Formula  Symmetry  System  Method  Lowest ω<sub>opt</sub>(Γ) (< 0 if imaginary) [1/cm]
LiBrF<sub>6</sub>  R-3m  -  LDA  -224.6
CrMoPAs<sub>3</sub>  Cm  -  PET-OMat-S (machine-learned potential)  134.4
MgPtAu<sub>6</sub>  I4/mmm  -  MACE-MPA-0 (machine-learned potential)  50.95
Sc<sub>2</sub>InS  P6<sub>3</sub>/mmc  -  PET-OMat-S (machine-learned potential)  53.51
Ti<sub>3</sub>W<sub>3</sub>Al<sub>2</sub>C<sub>4</sub>  P3m1  -  MACE-MPA-0 (machine-learned potential)  60.15
CaYLi2Ga2  P-3m1  -  PET-OMat-S (machine-learned potential)  91.55
B2 CuZr  -  [111] axis strained uniaxially by +1.5%  MACE-MPA-0 (machine-learned potential)  121.4
Co<sub>3</sub>PtAl<sub>2</sub>  Cm  -  PET-OMat-S (machine-learned potential)  96.26
ordered Zr<sub>0.5</sub>Ti<sub>0.5</sub>Pd  P4/mmm  -  GGA-PBEsol  107.0
Mg<sub>4</sub>Au<sub>8</sub>Al<sub>3</sub>Si  Pm-3m  -  GGA-PBEsol  15.24
FePd<sub>6</sub>Au  P4/mmm  -  MACE-MPA-0 (machine-learned potential)  87.20
Sr<sub>3</sub>Sc<sub>2</sub>HfO<sub>9</sub>  P-3m1  -  MACE-MPA-0 (machine-learned potential)  -125.0